First-principles data

compound; symmetry; case; method; remark; result
rhombohedral strontium zirconium oxide (Sr₂Zr₇O₁₆); #148; Li_Sr defect; r²SCAN with HSE06 band edges; -; "(+2/+1) charge transition level above the VBM 0.98 eV; (+2/+1) charge transition level below the CBM 4.68 eV; (+1/-1) charge transition level above the VBM 1.31 eV; (+1/-1) charge transition level below the CBM 4.36 eV"
hafnon (hafnium silicate); -; N_O–Ti_Hf; HSE06 hybrid DFT; "N_O–Ti_Hf(+5) may not be converged; N_O–Ti_Hf(+4) may not be converged; the host may rearrange around N_O–Ti_Hf(+4); the host may rearrange around N_O–Ti_Hf(+5)"; "(+5/+4) charge transition level above the VBM 0.16 eV; (+5/+4) charge transition level below the CBM 7.08 eV"
tetragonal copper magnesium aluminum selenide (CuMg₂AlSe₄); #121; Hᵢ defect; HSE06 hybrid DFT; -; "(+1/-1) charge transition level above the VBM 1.43 eV; (+1/-1) charge transition level below the CBM 1.29 eV"
fergusonite terbium tantalate; -; Taᵢ defect; HSE06 hybrid DFT; "further charges may be stable; 4f levels left out"; "(+5/+4) charge transition level above the VBM 2.95 eV; (+5/+4) charge transition level below the CBM 2.76 eV; (+4/+3) charge transition level above the VBM 2.97 eV; (+4/+3) charge transition level below the CBM 2.73 eV; (+3/+1) charge transition level above the VBM 3.67 eV; (+3/+1) charge transition level below the CBM 2.04 eV"